Computed values

Sr4Bi6O19 in I23 by r2SCAN meta-GGA => ε_elec from r2SCAN 4.33